First-principles data

Task: estimate the PET-OMAD-S (machine-learned potential) result for LaSi4Y3 (Amm2) (Amm2 ordering, 50% unlike pairs).
Answer: energy difference ΔE with respect to the Amm2 arrangement having 39% dissimilar-atom pairs -19.20 meV/atom